Simulation summary

r²SCAN gives the (100) surface of MgPd3Al2 (P4/mmm) (ending in MgAl2 over 3 Pd) a work function of 3.55 eV.
r²SCAN with HSE06 band edges gives the v_Zn defect in Be2ZnSe3 (Cc) (in the growth that favours it most) an E_f(q = +2, EF = E_VBM) of 2.11 eV, an E_f(q = -1, EF = E_VBM) of 2.49 eV and an E_f(q = -2, EF = E_VBM) of 3.89 eV.